DFT results

When Ca2SrAl2As4 (C2/m) (+4.5% shear strain between [001] and [010]) is calculated with DFT-r2SCAN, the calculated E_gap is 0.32 eV.
We ran DFT (LDA) on ordered Na0.5Li0.5SnCl3 (#146) (remark: doubtful: it includes the strain energy of another functional's geometry) and found that its formation enthalpy is -1.48 eV/atom.
We ran DFT-PBEsol on Cs2MnF6 (P-3m1) and found that its maximum spin magnetic moment on a single atom is 2.696 μB and its median energy of optical excitations is 10.68 eV.
We ran DFT-PBEsol on Au2AgSn4 (R-3m) and found that its density of states N(E) averaged over approximately E_F ± 0.2 eV is 0.397 states/eV per atom.
We ran DFT-PBEsol on HfZrO4 (I41/a) (+1% biaxial strain in the (001) plane, other dimensions held) and found that its calculated E_gap is 4.05 eV.
When CuGe4 (#152) is calculated with DFT-r2SCAN, the density of states N(E) averaged over approximately E_F ± 0.4 eV is 0.391 states/eV per atom.
When PtMoHf2 (#123) is calculated with PET-OMAD-S (machine-learned potential), the VRH shear modulus G is 61.16 GPa, the E_VRH is 163.9 GPa, the c11 is 238.4 GPa, the c12 is 154.0 GPa, the c13 is 118.0 GPa and the c33 is 276.3 GPa.
We ran rVV10 on TaZrTiSe6 (#156) (remark: without LO-TO splitting) and found that its highest-frequency Γ mode without LO–TO splitting is 278 cm^-1.
When Pb7SSe4Te2 (#166) is calculated with DFT-HSE06, the calculated lowest direct band-gap energy E_dir is 0.921 eV.
When InCr2C (#160) is calculated with rMS-RPBEl, the density of states N(E) averaged over approximately E_F ± 0.2 eV is 0.784 states/eV per atom and the mean Fermi velocity ⟨v_F⟩ is 2.612 10⁵ m/s.
We ran DFT-HSE06 on HfCoAl5 (P4/mmm) (remark: doubtful: it includes the strain energy of another functional's geometry) and found that its formation enthalpy is -0.43 eV/atom.
When CuPdCr2 (#123) is calculated with DFT-PBEsol, the cell volume per atom is 12.6 Å³ per atom.
We ran DFT (LDA) on CuK7O4 (#44) (remark: doubtful: it includes the strain energy of another functional's geometry) and found that its formation enthalpy is -1.21 eV/atom.
When Sn6Ge5Si (P3m1) (-2.4% biaxial strain in the (0001) plane, other dimensions held) is calculated with GFN1-xTB (tight binding), the E_strain is 12.92 meV atom⁻¹ and the mean biaxial stress (tension positive) is -3.237 GPa.
We ran evGW0@r2SCAN on SnCdAg2STe3 (#8) (ordering with Cm symmetry, 67% of pairs unlike) and found that its calculated E_gap is 0.35 eV.
We ran MGGAC on C14H16N2S6 (#2) (under 4 GPa) and found that its calculated E_gap is 1.21 eV.